1. ZrPd3 (I4/mmm), (100) surface, t_film = 7.9 Å: PBEsol+DMFT largest lasting moment of a d shell in the paramagnet 0.015 μB, largest instantaneous moment of a d shell 0.743 μB, mass enhancement of the quasiparticles 1.009
2. Zr3AlN2 (P63/mmc), Sn substituting for Zr (6-fold site), 1 in 24: r2SCAN (remark: doubtful: the cell's symmetry or starting geometry may have kept it from a lower structure) lattice constant a 3.254 Å, lattice constant c 19.77 Å, mean distance from the doped site to its 6 nearest neighbours 2.471 Å, change in volume per atom 1.495 %
3. Nb2W3MoC6 (Pmm2), P dopant on a C site (P_C) (site 4 of 6), dopant: P, 16.7%: HSE06 density of states within about 0.4 eV of the Fermi level 0.264 states/eV per atom
4. Ga4AlAsSb4 (Cm), (010) surface, t_film = 8.5 Å: HSE06 calculated band gap 1.29 eV
5. Cu4Hf3Sn4 (I-42m), neutral Hf vacancy (V_Hf) (site 2 of 2), 33 atoms per supercell: r2SCAN calculated gap between filled and empty levels 0.000 eV
6. NbRuNiAl (I-4m2): r2SCAN density of states within about 0.4 eV of the Fermi level 0.617 states/eV per atom
7. BaMg2As2 (I4/mmm): HSE06 calculated smallest direct gap 1.714 eV
8. Al3InN4 (Pm-3m): PBEsol+D3(BJ) (remark: doubtful: it includes the strain energy of another functional's geometry) formation energy -0.84 eV/atom